{"formula": "Co₂ZnSn", "sg": "Fm3̄m", "case": "+0.8% biaxial strain in the (110) plane", "xc": "optB88-vdW", "net magnetic moment μ [μB per atom]": 0.10}
{"formula": "Co₉AlGa₂", "sg": "Immm", "xc": "DFT-PBEsol", "near-Fermi-level density of states (DOS, window half-width ≈ 0.4 eV) [states/eV per atom]": 1.188, "spin polarisation near the Fermi level [%]": -63.62, "G_VRH [GPa]": 67.40, "Young's modulus (Voigt–Reuss–Hill average) [GPa]": 182.5, "highest Γ-point phonon frequency of the simulation cell [cm⁻¹]": 361.6, "largest local spin magnetic moment μ_spin [μB]": 1.719}
{"formula": "HfSi₂Ge₃N₈", "sg": "C2/m", "xc": "TM", "remark": "doubtful: it includes the strain energy of another functional's geometry", "excess enthalpy over a mechanical mixture of R3̄m Si₃Ge₃N₈ and R3̄m Hf₃Ge₃N₈ [meV per atom]": 108.6}
{"formula": "MgCu₂SnSe₄", "sg": "P4̄2m", "xc": "DFT-PBEsol", "second-order elastic constant C33 [GPa]": 77.24, "second-order elastic constant C44 [GPa]": 27.22, "Hill-averaged Poisson ratio": 0.350, "longitudinal sound speed in the polycrystalline material [km s⁻¹]": 4.125, "polycrystalline shear wave velocity [km s⁻¹]": 1.983, "Debye temperature from elastic constants [K]": 231.4}